At the HSE06 level, Cd5Hg2S6Se [Imm2] (-1% uniaxial strain along [100]) shows a maximum first-shell Se–neighbour separation r_max of 2.651 Å and a strain averaged over the two transverse directions of 0.351 %.
At the SCAN level, YNiHgGe2 [I-4m2] shows a heat of formation of -0.39 eV per atom.